DFT results

Crystal & Space group & Functional & Result \\
\hline
ScBaSiP$_{3}$ & Cmcm & r²SCAN+rVV10 & density 3.68 g/cc; energy above the lowest-energy combination of other phases 78 meV atom⁻¹; cohesive energy of the solid 4.74 eV per atom; electronic density of states at the Fermi level N(E$_{F}$) 0.02 per eV per atom \\
AlHgCl$_{4}$ & P$\bar{1}$ & HSE06 & theoretical band gap 3.7 eV \\